gas-phase reaction In(NEt2)3 + HF → InF(NEt2)2 + HNEt2
functional: r2SCAN-D4//PBE0-D3(BJ)
remark: not checked against measurements
reaction enthalpy at 298 K: -77.3 kJ/mol

gas-phase dissociative electron capture by BH$_3$(PH$_3$) producing the rearrangement ion [BH$_2$(PH$_3$)]⁻ and a free H atom
functional: PBE0-D3(BJ)//ωB97X-D3(BJ)
remark: not checked against measurements
thermochemical threshold energy at 0 K: 0.99 eV

cobalt metal (Co) in Fm$\bar{3}$m, free-standing 0.46 nm diameter [110] nanowire, 4 atoms/cell, 300 K, I ∥ wire axis
functional: DFT (PBEsol)
remark: not checked against measurements
ballistic conductance (Fermi level shifted by -0.2 eV): 3.54 G₀
ballistic conductance (Fermi level shifted by -0.1 eV): 4.02 G₀
ballistic conductance (Fermi level shifted by +0.1 eV): 3.96 G₀
ballistic conductance (Fermi level shifted by +0.2 eV): 3.08 G₀

β-Si$_3$N$_4$(10$\bar{1}$0) (clean starting surface, Cl(ads) surface density 6.0 nm⁻²), removal of one surface atom as SiCl4(g), surface area of 1.32 nm² per cell
functional: RPBE//r2SCAN+rVV10
remark: not checked against measurements; a rebuilt layer, which a real surface needn't reach; an upper bound
removal energy (at the easiest site found, with any ligands taken from the surface): 3.89 eV

RuAl in Pm-3m, Sb on Al's site
functional: r2SCAN meta-GGA
remark: not checked against measurements
formation energy relative to that of Sb's most stable site (extreme Ru-rich limit, where a native defect costs no energy): 0.00 eV
formation energy relative to that of Sb's most stable site (extreme Al-rich limit, where a native defect costs no energy): 0.00 eV
formation energy relative to that of Sb's most stable site (chemical potentials midway between their two extremes): 0.00 eV

amorphous In-Ga-Zn oxide (In:Ga:Zn = 4:1:1), In atom (bonded to 6 O; 2.78 Å from the defect) at an O vacancy holding two H (charge +2; as one H on metal and a hydroxyl; the missing O was bonded to 4 In; nearest metals In at 2.1 Å, In at 2.2 Å, In at 2.3 Å, In at 2.7 Å and In at 3.6 Å)
functional: r2SCAN meta-GGA
remark: not checked against measurements; a learned potential made the glass; includes a lasting rearrangement of the glass; without the cell's charged background, about 0.2 eV higher per unit of positive charge; with the core hole its sign may differ
initial-state In 1s binding-energy shift (relative to its element's mean in the defect-free film): -0.36 eV
initial-state In 1s binding-energy shift (relative to the same atom without the defect): 0.21 eV

underdense amorphous InGaZnO$_4$ of density 4.75 g/cm³, 12 O atoms (those within 4 Å of the defect) at an O vacancy holding one H (charge +1; as H on metal; the missing O was bonded to 3 In; nearest metals In at 2.0 Å, In at 2.2 Å, In at 2.3 Å, Ga at 3.2 Å and Zn at 3.6 Å)
functional: r2SCAN meta-GGA
remark: not checked against measurements; a learned potential made the glass; without the cell's charged background, about 0.2 eV higher per unit of positive charge
mean initial-state O 1s binding-energy shift (relative to the same atoms without the defect): 0.21 eV

gas-phase dissociative ionization e⁻ + AlCl(NEtMe) → Al(NEtMe) + Cl⁺ + 2 e⁻
functional: PBE0-D3(BJ)//ωB97X-D3(BJ)
remark: not checked against measurements
thermochemical threshold energy at 0 K: 16.40 eV

the gas-phase dissociative electron attachment e⁻ + IrH(PF3)4 → Ir(PF3)4⁻ + H
functional: B2GP-PLYP-D3(BJ)//ωB97X-D3(BJ)
remark: not checked against measurements
thermochemical threshold energy at 0 K: -0.57 eV

α-cristobalite SiO$_2$(101) slab bearing 4.9 single silanols (≡Si-OH) per square nanometer of surface, band of the rock of CH3 bonded to O (4 modes per cell) at the reacting site after the step O-H* + SiPh(OMe)3 → O-SiPh(OMe)2* + MeOH, in-plane cell area of 1.6 nm²
functional: rev-vdW-DF2
remark: not checked against measurements; the product may have lower forms
infrared intensity (per cell, field normal to the surface): 4.9 km/mol

aqueous cleavage of the Si-N bond of SiF3-NHSiH3 (a cluster model of silicon nitride) by water (helped by acetic acid), 3 additional explicit water molecules, 1 M etchant, associative mechanism
functional: r2SCAN-D4/SMD//B3LYP-D4
remark: this method missed its lab check
Gibbs energy of the reactant complex relative to the separated reactants (25 °C): 18.5 kJ/mol
Gibbs energy of the first intermediate relative to the separated reactants (adduct, 25 °C): -0.7 kJ/mol
Gibbs energy of the second intermediate relative to the separated reactants (adduct, 25 °C): -0.5 kJ/mol
Gibbs energy of the third transition state relative to the separated reactants (2 H transfers, 25 °C): 6.7 kJ/mol
Gibbs energy of the third intermediate relative to the separated reactants (adduct, 25 °C): -18.5 kJ/mol
Gibbs energy of the product complex relative to the separated reactants (25 °C): -51.0 kJ/mol

perovskite modification of BaSnO$_3$, (001) film at +1% biaxial strain, space group Fmmm
functional: DFT (PBEsol)
remark: not checked against measurements; its symmetry isn't settled
calculated band gap: 0.9 eV

gas-phase dissociation HfCl3(NEt2)⁻ → HfCl2(NEt2)⁻ + Cl
functional: ωB97M-V//ωB97X-D3(BJ)
remark: not checked against measurements
dissociation energy at 0 K: 5.15 eV

reaction ZrCl* + H* → Zr* + HCl* on Si-terminated ZrSi2(021) (axes c < a < b)
functional: optB88-vdW//rev-vdW-DF2
remark: the same calculation in rev-vdW-DF2 missed its lab check; probably too high; no saddle, and the path may rise further; the top lies below the separated reactants or products
energy of the proposed path's top above the separately adsorbed reactants: 2.63 eV

gaseous MoCpH, name: (cyclopentadienyl)hydridomolybdenum
functional: B2GP-PLYP-D3(BJ)//ωB97X-D3(BJ)
remark: not checked against measurements
anion vertical detachment energy: 1.08 eV

Cu$_2$O(100) with 5.6×10¹⁴ cm⁻² bridging OH (copper native oxide model), reaction Si(nPr)(OMe)3 → Si(nPr)(OMe)2* + OMe* (Si(nPr)(OMe)3 = trimethoxy(propyl)silane), A = 1.43 nm² per cell
functional: optB88-vdW//r2SCAN+rVV10
remark: not checked against measurements; a product has no bond to the surface, and might desorb
reaction energy (from the separated reactants to the adsorbed products, with the surface annealed): -1.29 eV